Simulation summary

compound	method	remark	0 K thermochemical threshold energy [eV]
gas-phase ion-pair dissociation e⁻ + TaCl4Br → TaCl4⁺ + Br⁻ + e⁻	ωB97M-V//ωB97X-D3(BJ)	not checked against measurements	6.77